Ta2WMo2 in C2/m by DFT (LDA) => theoretical band gap 0.00 eV
tetragonal ordered Hf0.5Ti0.5S2 in I-4m2, ε_biax = +1.5% in the (100) plane, all other strains zero by DFT-PBE => theoretical band gap 0.00 eV
zinc-blende GaAs in F-43m by GW (G₀W₀@PBE) => theoretical band gap 0.62 eV [measured: band gap = 1.43 eV (sphalerite, at Γ)]
NbW2Mo in Pm, at 6 GPa by DFT-PBE => theoretical band gap 0.00 eV